Compound; Space group; Case; Theory; Remark; Result
hydroxylated monoclinic HfO2(-111), with 2.3 terminal OH and 2.3 bridging OH per nm²; -; "N atom (in C12H30N4W; bonded to 2 C and W, and to Hf of the surface; N-C 1.47 to 1.48 Å, N-W 2.17 Å, N-surface Hf 2.47 Å) of reacted W(NtBu)2(NMe2)2 (turned into C12H31N4OW (with OH from the slab, on Hf and O)), coverage 0.57 per nm²"; PBEsol ΔSCF on r²SCAN+rVV10 geometries; "its lab check passed, but had no case like this; other products may be lower"; core-level N 1s binding energy (from the vacuum level of the adsorbate-free surface, calibrated to one measured line) 403.15 eV
Ru; P63/mmc; Te on Ru's site at the coherent twin boundary on (10-11); r2SCAN; -; "Bader charge of Te (on the tighter site in the fault plane) 0.17 e; distance from Te to its nearest atom (on the tighter site in the fault plane) 2.594 Å; Bader charge of Te (far from the fault) 0.16 e; distance from Te to its nearest atom (far from the fault) 2.706 Å; relaxation volume (far from the fault) 6.2 Å³"